Simulation summary

r2SCAN+rVV10 gives the Ca-terminated CaSnO₃(010)/Ir(111) interface a metal–substrate distance of 2.35 Å.
r2SCAN+rVV10 gives the Pb-terminated PbTiO₃(100)/Ag(001) interface a metal–substrate distance of 2.70 Å.
r2SCAN+rVV10 gives Pt(001) on NaTaO3(010) (orthorhombic perovskite structure) a metal–substrate distance of 2.25 Å.
r2SCAN+rVV10 predicts that Au(111) on Na2O(111) (antifluorite structure) has a metal–substrate distance of 2.81 Å.
r2SCAN+rVV10 predicts that the NaCl(110)/Ni(111) interface has a metal–substrate distance of 2.46 Å.
r2SCAN+rVV10 predicts that the CaO(110)/NiAl(110) interface has a metal–substrate distance of 2.29 Å.
r2SCAN+rVV10 gives Sc(0001) on LaOBr(001) (matlockite structure) a metal–substrate distance of 2.23 Å.
r2SCAN+rVV10 gives the LiNbO₃(112̄0)/Pd(111) interface a metal–substrate distance of 1.80 Å.
r2SCAN+rVV10 predicts that the LiGaO₂(010)/Pd(111) interface has a metal–substrate distance of 2.07 Å.
r2SCAN+rVV10 predicts that Ru(0001) on Nb2O5(110) (B-type pentoxide structure) has a metal–substrate distance of 2.09 Å.
r2SCAN+rVV10 predicts that NiAl(110) on HfO2(210) (polar orthorhombic hafnia structure) has a metal–substrate distance of 1.86 Å.
r2SCAN+rVV10 predicts that the SrSnO₃(001)/Ag(111) interface has a metal–substrate distance of 1.87 Å.
r2SCAN+rVV10 predicts that the Sb₂O₃(100)/Ir(001) interface has a metal–substrate distance of 2.03 Å.
r2SCAN+rVV10 gives the Sr₂TiO₄(001)/Rh(111) interface a metal–substrate distance of 2.40 Å.
r2SCAN+rVV10 gives the polar orthorhombic hafnia-structured HfO₂(100)/Rh(001) interface a metal–substrate distance of 1.56 Å.
r2SCAN+rVV10 predicts that RuAl(110) on YF3(111) (β-YF3 structure) has a metal–substrate distance of 1.93 Å.